Calculated properties

Li3Ta3O8N (P1), far pair by AM05 (remark: doubtful) => calculated largest energy gap near the Fermi level 2.146 eV